| Crystal | Symmetry | Theory | Colour CIELAB (L*) | Colour CIELAB (a*) | Colour CIELAB (b*) | Colour CIELAB (C*) |
|---|---|---|---|---|---|---|
| Pd2AgSb2 | C2/m | DFT-r2SCAN | 83 | 2 | 5 | 5 |
| Sc2IrPd | P4/mmm | DFT-r2SCAN | 73 | 1 | 16 | 16 |